crystal & symmetry & case & theory & remark & result \\
\hline
the reaction SiH3N(C(CH3)(NCH(CH3)2))(CH(CH3)2)* → iPr-amd* + SiH3* on Co/Si-terminated CoSi2(110) & - & iPr-amd: N,N'-diisopropylacetamidinate & rev-vdW-DF2 & this method missed its lab check; the path may rise further; it probably has a faster way to split; only an estimate, as no saddle converged & energy of the activated complex relative to the reactant in the gas phase -0.77 eV \\
bixbyite diindium trioxide & Ia$\bar{3}$ & nearest-neighbor Zn$_{In}$–Zn$_{In}$ pair, charge -1, spin 1/2, on the In site with 6 O at a mean 2.18 Å and the In site with 6 O at a mean 2.19 Å, about C1 symmetry, nucleus: Zn with 6 O at 2.07 to 2.25 Å, part of the defect, 2.07 Å from the atom with the most spin & PBEsol on HSE06 geometries & this charge is never the stable one & atomic spin population (Voronoi partitioning) 0.043 electrons \\
Ge(110) whose top-layer Ge atoms each carry one F & - & etch step (*Ge)GeF3 + Cl2(g) → *GeCl + GeClF3(g) (Cl2 breaking the last Ge-Ge back bond; once the site has reacted with 2 F2), surface unit cell of 1.36 nm² & RPBE//r2SCAN+rVV10 & not checked against measurements & reaction energy at infinite separation of both reactants and products -3.40 eV \\
phosphorus on the indium site near the Al$_2$O$_3$/InP(001) interface (In-terminated InP) & - & 0.4 Å into the InP from interface 1, the upper cation-terminated (001) face of InP against Al$_2$O$_3$, site bonded to 3 O + 2 P & HSE & one site in one model & total spin magnetic moment (q = +2) 0.00 Bohr magnetons; length of the shortest bond formed by the P atom, with O, charge state +2 1.497 angstrom; IAO partial charge on P (charge state +2) 1.83 e \\
wurtzite GaN & P63mc & O on N's site next to a vacancy of N, net spin 0 μB at charge +2 and 1 μB at charge +1, in a metastable form at charge +2 & r²SCAN & the pair isn't bound at some charges; such values missed their lab check & E$_{rel}$ (q = +2, from the q = +1 geometry) 0.73 eV; Huang–Rhys factor in charge state +2, starting from the geometry of charge state +1 25; effective vibrational quantum ħΩ at charge +2 along the generalized coordinate Q between charge states +2 and +1 25 meV; E$_{rel}$ (q = +1, from the q = +2 geometry) 0.65 eV; Huang–Rhys factor in charge state +1, starting from the geometry of charge state +2 22; effective vibrational quantum ħΩ at charge +1 along the generalized coordinate Q between charge states +2 and +1 25 meV \\
orthorhombic Hf0.5Zr0.5O2(100) on amorphous Al2O3 & - & O atom (bonded to 2 Al at 1.85 to 1.94 Å, 1 Hf at 2.32 Å and 1 Zr at 2.34 Å; 2.4 Å from the defect's centre; 0.3 Å into the amorphous Al2O3 from the interface) at an O vacancy (charge -1; spin moment 1 μB; at the interface) in a stack & r2SCAN ΔSCF on HSE06 geometries & atoms' shifts narrowly missed their lab check; one small model of the interface; the alloy is an ordered stand-in; the mean of any spin-split line; includes this model's interface dipole & oxygen 1s binding-energy shift relative to the mean line inside defect-free orthorhombic Hf$_{0.5}$Zr$_{0.5}$O$_2$ 0.06 eV \\
AlCl₃(a) → AlCl₂(a) + Cl(a) on Al-terminated RuAl(100) predosed to a coverage of 13.0 F atoms/nm² & - & lateral cell area: 1.07 nm² & harmonic transition-state theory on RPBE//rev-vdW-DF2 & the surface itself rearranges; the layer rearranges into a higher form than its reference, and a lower one may exist; the barrier may be too high, as the path starts above the reactants' lowest state; the saddle has no imaginary mode on a rigid slab; may be too fast, as any rise to the separated fragments isn't counted & log10 k$_f$(200 °C) in s⁻¹ 5.2; log10 k$_f$(300 °C) in s⁻¹ 6.4; log10 k$_f$(400 °C) in s⁻¹ 7.2 \\
cassiterite (tin(IV) oxide) & - & Cr$_{Sn}$ center, charge -1, spin 3/2, about D2h symmetry, nucleus: Sn with 6 O at 2.04 to 2.09 Å, 3.68 Å from the atom with the most spin, mean of 4 alike & DD-PBE0 on HSE06 geometries & the isotropic part lacks core polarization & ¹¹⁹Sn isotropic hyperfine parameter -19.0 MHz; A$_{dip}$(¹¹⁹Sn) (A∥ = A$_{iso}$ + 2A_dip) -1.08 MHz \\